Calculated properties

[r2SCAN] Ga3NAs2 [I-4m2]: volume = 18.4 Å³/atom
[HSE06] NbCu4 [R-3m]: formation energy = 0.15 eV/atom
[vdW-DF] HfSn2Se6 [C2/m] (remark: doubtful: the gap is so narrow that the bands may be crossed or inverted): calculated band gap = 0.13 eV
[PBEsol] LaNi4Al3 [R-3m]: formation energy = -0.55 eV/atom
[r2SCAN] Ba4Sn3Ge9 [Cm]: volume = 26.7 Å³/atom
[PET-MAD-S 1.6 (machine-learned potential)] CsLiHgF6 [P-31c]: formation energy = -1.96 eV/atom
[TM] Hf5Mo4 [P-3m1]: formation energy = -0.03 eV/atom
[SCAN] BaGe3O4 [P-62c], +2.4% biaxial strain in the (10-10) plane, other dimensions held: calculated band gap = 2.57 eV
[PBEsol] TiCoNi2 [P4/mmm], -2% biaxial strain in the (001) plane: density of states within about 0.2 eV of the Fermi level = 0.719 states/eV per atom, mean Fermi velocity = 2.213 10⁵ m/s, spin polarisation near the Fermi level = -51.14 %, largest spin moment on one atom = 0.466 μB, magnetocrystalline anisotropy (positive for an easy axis) = 0.004 meV/atom, magnetocrystalline anisotropy per volume (positive for an easy axis) = 0.058 MJ/m³
[PBEsol] FeZnPb2O6 [R3]: formation energy = -1.05 eV/atom
[HSE06+D3(BJ)] C17H15PO4 [P1] (remark: doubtful): hole mass (harmonic mean over directions) = 3.147 m_e
[PBEsol] V2MoO6 [P-31m], on the lattice of Ta2MoO6 (remark: doubtful: the average over energy may be far from the value at the Fermi level itself, and can even change the other way): density of states within about 0.2 eV of the Fermi level = 0.432 states/eV per atom
[LDA] Ta5Nb3Mn4In4 [I4mm], at 7.5 GPa: volume = 15.5 Å³/atom
[rVV10] Xe [P63/mmc]: bulk modulus = 6 GPa; vs experiment: bulk modulus 4.3 GPa (hcp, high-pressure phase)
[LDA] MoFeCoGe [F-43m]: net magnetic moment = 0.57 μB/atom
[SevenNet-0 (machine-learned potential)] Na3Mn2AsO6 [C2/m] (remark: without LO-TO splitting): highest zone-center phonon frequency = 544 cm-1
[PBEsol] CoNiCu [I4mm]: net magnetic moment = 0.71 μB/atom
[HSE06] HfNb3O8 [R-3m]: calculated band gap = 0.00 eV
[PET-OMat-S (machine-learned potential)] PtCu6Pb [P-6m2]: lowest optical phonon at the zone centre (negative if imaginary) = 33.12 cm⁻¹
[PBEsol] NpBr3 [P63/m]: largest spin moment on one atom = 3.779 μB
[PET-OMAD-S+D3(BJ) (machine-learned potential)] cadmium thioindate (CdIn2S4) [R3m]: formation energy = -0.61 eV/atom
[HISS] Ca3MgGe6 [Pm]: volume = 26.4 Å³/atom
[r2SCAN+SOC] Zr3Pd4In2 [P-3m1], at 3 GPa: density of states within about 0.2 eV of the Fermi level = 0.492 states/eV per atom
[MACE-MPA-0 (machine-learned potential)] Hf5Se3S [Cm]: bulk modulus = 83 GPa